Computed values

1. T′-La2CuO4 (space group I4/mmm, no. 139), (100) slab, 9.9-Å-thick slab: PET-OMat-S (machine-learned potential) surface energy per unit area 0.92 J m⁻²
2. L12 Fe3Pt, (111) slab, 4.3-Å-thick slab: r²SCAN WF 4.84 eV